{"compound": "gas-phase Ir(EtCp)(CO)_2 + CH3 ⟶ Ir(cyclo[C(CH2CH2)CHCHCHCH])(CO)2 + CH4", "method": "ωB97M-V//ωB97X-D3(BJ)", "Eckart tunneling coefficient of the highest-lying transition state at 100 °C": 15, "Eckart tunneling coefficient of the highest-lying transition state at 200 °C": 4.7, "Eckart tunneling coefficient of the highest-lying transition state at 300 °C": 2.7, "Eckart tunneling coefficient of the highest-lying transition state at 400 °C": 2.1}
{"compound": "Cl + Ti(CH3)Cl3 → HCl + Ti(CH2)Cl3 (abstraction, gas phase)", "method": "ωB97M-V//ωB97X-D3(BJ)", "Eckart tunneling coefficient of the highest-lying transition state at 100 °C": 1.3, "Eckart tunneling coefficient of the highest-lying transition state at 200 °C": 1.2, "Eckart tunneling coefficient of the highest-lying transition state at 300 °C": 1.1, "Eckart tunneling coefficient of the highest-lying transition state at 400 °C": 1.1}
{"compound": "the gas-phase abstraction Si(OCH3)4 + NH2 → Si(OCH2)(OCH3)3 + NH3", "method": "ωB97M-V//ωB97X-D3(BJ)", "Eckart tunneling coefficient of the highest-lying transition state at 100 °C": 7.9, "Eckart tunneling coefficient of the highest-lying transition state at 200 °C": 3.6, "Eckart tunneling coefficient of the highest-lying transition state at 300 °C": 2.4, "Eckart tunneling coefficient of the highest-lying transition state at 400 °C": 1.9}
{"compound": "oxidative addition reaction Co(CO)3 + CH3OH → CoH(CH3O)(CO)3 in the gas phase", "method": "ωB97M-V//ωB97X-D3(BJ)", "Eckart tunneling coefficient of the highest-lying transition state at 100 °C": 2, "Eckart tunneling coefficient of the highest-lying transition state at 200 °C": 1.5, "Eckart tunneling coefficient of the highest-lying transition state at 300 °C": 1.3, "Eckart tunneling coefficient of the highest-lying transition state at 400 °C": 1.2}
{"compound": "the gas-phase ligand exchange Sn(C2H5)Cl3 + Zn(C2H5)2 → Sn(C2H5)2Cl2 + Zn(C2H5)Cl", "method": "ωB97M-V//ωB97X-D3(BJ)", "Eckart tunneling coefficient of the highest-lying transition state at 100 °C": 1, "Eckart tunneling coefficient of the highest-lying transition state at 200 °C": 1, "Eckart tunneling coefficient of the highest-lying transition state at 300 °C": 1, "Eckart tunneling coefficient of the highest-lying transition state at 400 °C": 1}
{"compound": "gas-phase protolysis of Ir(cod)Cp by N2H4 to Ir(NH2NH)(cod) + C5H6", "system": "cod: 1,5-cyclooctadiene", "method": "ωB97M-V//ωB97X-D3(BJ)", "Eckart tunneling coefficient of the highest-lying transition state at 100 °C": 1, "Eckart tunneling coefficient of the highest-lying transition state at 200 °C": 1, "Eckart tunneling coefficient of the highest-lying transition state at 300 °C": 1, "Eckart tunneling coefficient of the highest-lying transition state at 400 °C": 1}
{"compound": "gas-phase protolysis NiCp2 + PH3 → Ni(PH2)Cp + CpH", "method": "ωB97M-V//ωB97X-D3(BJ)", "Eckart tunneling coefficient of the highest-lying transition state at 100 °C": 2.4, "Eckart tunneling coefficient of the highest-lying transition state at 200 °C": 1.7, "Eckart tunneling coefficient of the highest-lying transition state at 300 °C": 1.4, "Eckart tunneling coefficient of the highest-lying transition state at 400 °C": 1.3}
{"compound": "silyl-transfer reaction MoCl4 + Si2Cl6 → Mo(SiCl3)Cl3 + SiCl4 in the gas phase", "method": "ωB97M-V//ωB97X-D3(BJ)", "Eckart tunneling coefficient of the highest-lying transition state at 100 °C": 1, "Eckart tunneling coefficient of the highest-lying transition state at 200 °C": 1, "Eckart tunneling coefficient of the highest-lying transition state at 300 °C": 1, "Eckart tunneling coefficient of the highest-lying transition state at 400 °C": 1}
{"compound": "gas-phase protolysis Ru(MeCp)2 + HCl → Ru(MeCp)Cl + MeCpH", "system": "MeCpH: 1-methylcyclopentadiene", "method": "ωB97M-V//ωB97X-D3(BJ)", "Eckart tunneling coefficient of the highest-lying transition state at 100 °C": 1, "Eckart tunneling coefficient of the highest-lying transition state at 200 °C": 1, "Eckart tunneling coefficient of the highest-lying transition state at 300 °C": 1, "Eckart tunneling coefficient of the highest-lying transition state at 400 °C": 1}
{"compound": "protolytic elimination of HF from Ir(OH)3F3 + H2O to form Ir(OH)4F2 in the gas phase", "method": "ωB97M-V//ωB97X-D3(BJ)", "Eckart tunneling coefficient of the highest-lying transition state at 100 °C": 1, "Eckart tunneling coefficient of the highest-lying transition state at 200 °C": 1, "Eckart tunneling coefficient of the highest-lying transition state at 300 °C": 1, "Eckart tunneling coefficient of the highest-lying transition state at 400 °C": 1}
{"compound": "protolytic elimination of HCl from WCl4I + HI to form WCl3I2 in the gas phase", "method": "ωB97M-V//ωB97X-D3(BJ)", "Eckart tunneling coefficient of the highest-lying transition state at 100 °C": 1.3, "Eckart tunneling coefficient of the highest-lying transition state at 200 °C": 1.2, "Eckart tunneling coefficient of the highest-lying transition state at 300 °C": 1.1, "Eckart tunneling coefficient of the highest-lying transition state at 400 °C": 1.1}